We ran optB88-vdW//r²SCAN+rVV10 on the reaction Ru(EtCp)2 → C14H17Ru* + H* (by C-H scission; Ru(EtCp)2 = bis(ethylcyclopentadienyl)ruthenium) at a full inhibitor layer of butanal (bound by butanal → C4H7O* + ½ H2; 3.8 per nm²) on clean (0001) facet of Ru (1.57 nm² cell) (remark: not checked against measurements; the inhibitors move aside, over an unknown barrier) and found that its apparent barrier (transition state vs. separated reactants) is 0.74 eV, its energy barrier with respect to the adsorbed state is 1.70 eV, its TS energy on the inhibited surface relative to that on the uninhibited surface, each at its best site is 2.41 eV and its reaction energy with the products still adsorbed, referenced to the separated reactants is 0.15 eV.
We ran r²SCAN+rVV10 on the reaction O-[C3H9Si]* + SiH2I2 → O-SiH2I* + [C3H9Si]I at a full inhibitor layer of (dimethylamino)trimethylsilane (bound by SiMe3(NMe2) + H* → SiC3H9* + C2H7N; 0.7 per nm²) on methyl-terminated amorphous SiO₂ with residual OH (2.8 Si-CH₃ and 1.4 OH per nm²), a model of SiOCH (1.45 nm² cell) (remark: not checked against measurements; one patch of a glass that a learned potential made; the slab may have a lower form) and found that its apparent barrier (transition state vs. separated reactants) is 1.79 eV, its energy barrier with respect to the adsorbed state is 2.29 eV, its reaction energy with the products still adsorbed, referenced to the separated reactants is -0.37 eV and its reaction energy from the separated reactants to the separated products is 0.02 eV.
When the reaction O-H* + HfCp2Me2 → O-Hf(C5H5)2Me* + CH4 (HfCp2Me2 = bis(cyclopentadienyl)dimethylhafnium) on amorphous Al₂O₃ film surface with an areal OH density of 7.2/nm² (1.11 nm² cell) is calculated with r²SCAN+rVV10 (remark: this method missed its lab check on barriers; one patch of a glass that a learned potential made; the slab has a lower form), the apparent barrier (transition state vs. separated reactants) is -0.74 eV.
We ran optB88-vdW//r²SCAN+rVV10 on the reaction Mo(cht)(CO)3 → Mo(cht)(CO)2* + CO* (Mo(cht)(CO)3 = tricarbonyl(cycloheptatriene)molybdenum) at a full inhibitor layer of bis(dimethylamino)dimethylsilane (bound by SiMe2(NMe2)2 → SiC4H12N* + C2H6N*; 1.3 per nm²) on clean (110) facet of W (1.48 nm² cell) (remark: not checked against measurements; from a constrained structure, not a true saddle; the inhibitors move aside, over an unknown barrier; the top may be a constrained point on the way into the layer) and found that its apparent barrier (transition state vs. separated reactants) is 1.45 eV and its TS energy on the inhibited surface relative to that on the uninhibited surface, each at its best site is 6.27 eV.
When the reaction Si-H + H2S → Si-SH + H2 of one molecule with one Si-H bond in hydrogenated amorphous silicon carbonitride (SiCN:H) with 39% H (modelled as Si36N22C28H54) (at one 1.49 Å bond picked for a low transition state, with the attacked Si bonded to 1 H, 2 N and 1 C, and the leaving H to 1 Si) is calculated with r²SCAN on r²SCAN+rVV10 geometries (remark: barely checked against measurements; the glass is a bond-switching model; other bonds change too; probably about 0.2 eV too low, to judge by coupled cluster on molecules), the ETS (vs. free gas + empty glass) is 1.69 eV and the E_act with respect to the molecule's most favorable state next to the bond is 1.90 eV.
When the reaction [C2H3O2]* + MoCl5 → Cl* + [C2H3O2]MoCl4* at a full inhibitor layer of acetic acid (bound by AcOH + OH* → C2H3O2* + H2O; 5.6 per nm²) on OH-covered Cu₂O(100) (5.6 bridging OH per nm²), a model for native Cu oxide (1.43 nm² cell) is calculated with optB88-vdW//r²SCAN+rVV10 (remark: not checked against measurements; its electronic state is in doubt; the top may be a constrained point on the way into the layer), the apparent barrier (transition state vs. separated reactants) is -0.37 eV.
We ran rev-vdW-DF2//r²SCAN+rVV10 on the reaction O-[C5H13O2Si]* + HfCl4 → O-HfCl3* + [C5H13O2Si]Cl* at a full inhibitor layer of trimethoxy(propyl)silane (bound by Si(nPr)(OMe)3 + H* → SiC5H13O2* + CH4O; 2.0 per nm²) on amorphous TiO2 with 4.1 OH per nm² (1.46 nm² cell) (remark: not checked against measurements; one patch of a glass that a learned potential made; the top may be a constrained point on the way into the layer) and found that its apparent barrier (transition state vs. separated reactants) is -0.41 eV.
We ran PBE0-D3(BJ) on r²SCAN+rVV10 geometries on the reaction Si-O + H2 → Si-H + H-O of one molecule with one Si-O bond in P2O5-SiO2 glass with an atomic ratio Si:P of 8:1 (model composition Si₃₂P₄O₇₄) (at one 1.62 Å bond picked as typical, with the attacked Si bonded to 4 O, and the leaving O to 2 Si at an angle of 137° to the bond) (remark: barely checked against measurements; the glass is a bond-switching model; probably about 0.2 eV too low, to judge by coupled cluster on molecules) and found that its ETS (vs. free gas + empty glass) is 2.65 eV and its E_act with respect to the molecule's most favorable state next to the bond is 2.62 eV.